Calculated properties

Within CCSD(T)//ωB97X-D3(BJ), the gas-phase dissociation AlH(NMe2) → Al(NMe2) + H (remark: not checked against measurements) is found to have a bond dissociation energy (BDE) at 0 K of 1.76 eV. wurtzite AlN with In on 8.33% of the cation sites, with the dopants filling adjacent basal planes in turn (stress-free, Al44In4N48 cell, uniform polarization reversal through the layered hexagonal structure) was studied in r²SCAN (remark: the same calculation in r2SCAN+rVV10 missed its lab check; real films switch at far lower fields), where its theoretical intrinsic coercivity from the steepest slope of the polarization-reversal path, forward equals 34.8 MV/cm and its theoretical intrinsic coercivity from the steepest slope of the polarization-reversal path, backward equals 34.8 MV/cm. The reaction Zr-O + H2O → Zr-OH + H-O of one molecule with one Zr-O bond in amorphous Zr2Al2O7 (at one 1.97 Å bond picked for a low product, with the attacked Zr bonded to 6 O, and the leaving O to 3 Zr at angles of 104° and 146° to the bond) was studied in r2SCAN+rVV10 (remark: this method missed its lab check on reaction energies; a learned potential made the glass; other bonds change too; the search is unsure in glasses with a metal; the molecule splits at another bond first; the attacked bond doesn't fully break), where its ΔG_rxn (25 °C, each gas at 1 bar) equals -0.38 eV, its ΔG_rxn (400 °C, each gas at 1 bar) equals 0.30 eV and its ΔG_rxn (900 °C, each gas at 1 bar) equals 1.18 eV. A Ga atom (bonded to 4 O; 3.01 Å from the defect) at interstitial H (charge -1; as a hydroxyl; nearest metals Ga at 2.3 Å, Ga at 2.4 Å, Ga at 2.4 Å, Ga at 2.9 Å and Ga at 3.0 Å) in amorphous oxide of Ga and Zn in the atomic ratio 5:1 was studied in r²SCAN (remark: such values missed their lab check; a learned potential made the glass; metals trap two of the electrons, and in HSE06 such forms are almost never as stable as charge +1), where its ⁷¹Ga quadrupolar coupling constant C_Q equals 34.9 MHz and its quadrupolar asymmetry parameter η_Q equals 0.26. Ca/Si co-substituted wurtzite AlN with cation-site fractions of 8.33% Ca and 8.33% Si ((0001) film, biaxial strain ε = +1%, one Al40Ca4Si4N48 quasirandom cell, no domain walls) was studied in GGA-PBEsol (remark: not checked against measurements), where its e33 equals 1.80 C/m2, its e31 equals -0.52 C/m2, its e15 equals -0.32 C/m2 and its e31,f piezoelectric coefficient of a substrate-clamped film equals -1.21 C/m2. The reaction C4H7O2* + H* → C3H8 + CO2* at a full inhibitor layer of butanoic acid (bound by nPrCOOH + OH* → C4H7O2* + H2O; 4.5 per nm²) on non-crystalline Al2O3 with 7.2 surface OH groups per square nanometer (surface cell area 1.11 nm²) was studied in transition-state theory on rev-vdW-DF2//r2SCAN+rVV10 (remark: r2SCAN+rVV10 missed its lab check on layers' densities and losses; one patch of a glass that a learned potential made; the slab has a lower form; with estimated vibrations), where its log10 of the forward rate coefficient in s⁻¹ at 250 °C equals -9.5. The reaction O-Zr(C5H5)(NMe2)2* + NH2 → O-Zr(C5H5)(NMe2)(NMeCH2)* + NH3 (hydrogen abstraction by a radical; following O-H* + ZrCp(NMe2)3 → O-Zr(C5H5)(NMe2)2* + HNMe2; the grafted Zr is bonded to one O of the surface) on α-cristobalite SiO2(101) surface with 4.9 single silanol groups/nm² (cell area 1.63 nm²) was studied in r2SCAN+rVV10, where its saddle-point distance R(N···H) of the bond formed in the reaction equals 1.49 Å, its TS bond length of the scissile C-H bond equals 1.21 Å and its lower bound on the imaginary frequency of the transition state equals 478 cm-1. Within DLPNO-CCSD(T)/CBS//B3LYP-D4 plus ωB97M-V/SMD solvation, the aqueous cleavage of the Ge-H bond of GeH2(SiH3)-H (a cluster model of SiGe) by HF (3 further explicit waters, etchant at 1 mol/L, direct path with no adduct) (remark: this method missed its lab check; ωB97M-V's barriers for Ge and SiGe are far above those from measured etch rates) is found to have an overall free-energy barrier ΔG‡ (25 °C, largest climb from the reactants or any earlier minimum) of 167.0 kJ/mol and a base-10 logarithm of the per-bond Eyring rate in s⁻¹ at 25 °C and an etchant concentration of 1 mol L⁻¹ of -16.5. the oxidative attack of HOCl on the Si–Ge bond of the Si(GeH3)(OH)2–GeH3 cluster model of SiGe in water (1 M etchant, +3 explicit H2O, multi-step oxidation) was studied in LC-ωPBE-D3(BJ)/SMD//B3LYP-D4 (remark: this method missed its lab check; the change with temperature is unreliable; ωB97M-V's barriers for Ge and SiGe are far above those from measured etch rates), where its base-10 logarithm of the per-bond Eyring rate in s⁻¹ at 80 °C and an etchant concentration of 1 mol L⁻¹ equals -3.8. Within HSE06, a palladium dopant on a silicon site in 4H-SiC (at a hexagonal (h) Si lattice site, total spin moment 3 μB in the -1 charge state and 2 μB in the -2 charge state) (remark: such barriers missed their lab check, and real ones can be far lower) is found to have a Marcus barrier for conduction-band electron capture by the -1 charge state of 0.11 eV. Within RPBE//rev-vdW-DF2, the loss of one H atom from adsorbed CHC to the Rh(111) surface, leaving C2* and H* (remark: not checked against measurements) is found to have a ΔE of reaction with adsorbates at infinite separation of 0.59 eV. CH3N(CH2)CH2CH2N(CH3)CH3(ads) → CH3N(CH)CH2CH2N(CH3)CH3(ads) + H(ads) on NiAl(110) with mixed Al/Ni termination was studied in harmonic transition-state theory on r2SCAN+rVV10//rev-vdW-DF2 (remark: the same calculation in rev-vdW-DF2 missed its lab check on barriers), where its decadic logarithm of the forward rate coefficient in s⁻¹ at 200 °C equals 7.3, its decadic logarithm of the forward rate coefficient in s⁻¹ at 300 °C equals 8.3, its decadic logarithm of the forward rate coefficient in s⁻¹ at 400 °C equals 9.0 and its base-10 logarithm of the per-site reverse rate constant in s⁻¹ at 300 °C and unit coverages equals 7.8.